When FeGa2Pd9 [P4/mmm] is calculated with r2SCAN meta-GGA, the plasma frequency is 3.12 eV, the Fermi velocity vF (rms) is 2.74 ×10⁵ m/s, the resistivity–mean free path product (ρλ) is 16.2 ×10⁻¹⁶ Ω m², the ωp,min is 2.31 eV, the maximum plasma energy ħω_p is 3.46 eV and the product of resistivity and electron mean free path along the most favourable axis is 13.4 ×10⁻¹⁶ Ω m².
When TiW7 [Im-3m] is calculated with r2SCAN meta-GGA, the plasma frequency is 5.82 eV, the Fermi velocity vF (rms) is 7.71 ×10⁵ m/s and the resistivity–mean free path product (ρλ) is 12.3 ×10⁻¹⁶ Ω m².